Simulation summary

Calculations on Ca3B2P4 (space group C2/c) with DFT (r2SCAN) yield a V/N of 18.6 A^3/atom.
Calculations on monoclinic Ba5SrMg2Si4O16 (space group C2) with DFT (r2SCAN) yield a V/N of 14.1 A^3/atom.